| Crystal | Functional | Remark | Work of separation to the crystal's plain, relaxed faces [J/m²] | Work of cleaving the perfect crystal on the boundary's planes [J/m²] |
|---|---|---|---|---|
| Σ7 (21-30)[0001] symmetric tilt grain boundary in hcp Os | r²SCAN | not checked against measurements | 6.17 | 8.51 |
| Σ5 (430)/(100)[001] asymmetric tilt grain boundary in bcc Ta | r²SCAN | not checked against measurements | 3.74 | 5.34 |